## HfVO4 (P2/c)
DFT (PBEsol) results
mean atomic volume: 10 Å^3/atom

## Cd4HgS4Se(010) slab (Imm2), 8.3-Å-thick slab
TASK results
EA: 3.7 eV

## Th2NBiO (I-4m2)
LAK results
mean atomic volume: 23 Å^3/atom

## MnNiRh4Se12 (P-1)
HLE17 results
remark: doubtful
average DOS within approximately ±0.4 eV of the Fermi level: 0.416 states/eV per atom
electron spin polarization in an energy window around EF: -10.69 %
max. atomic spin moment ms: 3.323 μB

## AsC2SbZr4 (P-6m2), neutral O interstitial (O_i), periodic cell with 32 atoms
MS0 results
average DOS within approximately ±0.4 eV of the Fermi level: 0.388 states/eV per atom

## C4O4Ru (Ibam), B at the C position (B_C) (site 1 of 2), 1-in-16 replacement
r²SCAN+rVV10 results
lattice parameter a: 6.851 Å
b-axis lattice constant: 13.91 Å
c lattice constant: 5.744 Å
average distance from the dopant site to its nearest neighbor: 1.223 Å
relative change in mean atomic volume: 0.475 %

## Ge3Se4(110) slab (C2/m), 10.7-Å-thick slab
hybrid DFT (HSE06) results
vacuum work function: 5.1 eV

## SiTe (R-3m), ultrathin sheet, thickness 1 layer
hybrid DFT (HSE06) results
average DOS within approximately ±0.2 eV of the Fermi level: 0.080 states/eV per atom

## MoV3(100) slab (Immm), 9.0-Å-thick slab
hybrid DFT (HSE06) results
average DOS within approximately ±0.2 eV of the Fermi level: 0.933 states/eV per atom

## Ag2I4Mn (P-42m), Cu at the Mn position (Cu_Mn), 1-in-4 replacement
DD-RSH-CAM results
remark: doubtful
calculated largest spacing between adjacent energy levels near the Fermi level: 2.795 eV
calculated E_LUMO − E_HOMO: 2.795 eV
total magnetization of the cell: 14 μB
max. atomic spin moment ms: 4.637 μB

## Ra2SH2 (I4/mmm)
hybrid DFT (HSE06) results
mean atomic volume: 25 Å^3/atom

## PS4V (C2/m)
HSE06+D3(BJ) results
remark: doubtful: it includes the strain energy of another functional's geometry
formation energy from the elements: -0.7 eV atom⁻¹

## NaO8Zn7 (Fmm2), pair in the close arrangement
rev-vdW-DF2 results
calculated largest spacing between adjacent energy levels near the Fermi level: 1.081 eV
calculated E_LUMO − E_HOMO: 0.000 eV

## SbTeY2(110) slab (P4/mmm), 9.2-Å-thick slab
hybrid DFT (HSE06) results
remark: doubtful
vacuum work function: 3.1 eV

## Al2Ru (I4/mmm)
AM05 results
optical reflectance for 589 nm light: 45.74 %
real refractive index (589 nm): 4.991
extinction coefficient at 589 nm: 0.950
real refractive index (193 nm): 2.223
extinction coefficient at 193 nm: 3.074

## AlY2Zn2, (100)-oriented slab, about 10 Å thick, orientation given in the ordered crystal's axes, with lanthanum in place of the outermost yttrium
HSE12s results
average DOS within approximately ±0.2 eV of the Fermi level: 0.862 states/eV per atom